DFT results

| Crystal | Method | Remark | Result |
|---|---|---|---|
| gas-phase oxidative addition Ir(MeCp) + HI → IrH(MeCp)I | r²SCAN-D4//ωB97X-D3(BJ) | the same calculation in ωB97M-V missed its lab check on activation energies; strong spin-orbit coupling is left out | ΔH‡(298 K) relative to separated reactants on the triplet surface -104.8 kJ/mol |
| gas-phase reaction Pt(CH3)3Cp → Pt(CH3)2 + cyclo[CH(CH3)CHCHCHCH] | CCSD(T)//PBE0-D3(BJ) | the same calculation in ωB97M-V missed its lab check on main-group barriers | Eyring activation enthalpy at 298 K (single step) 190.2 kJ/mol |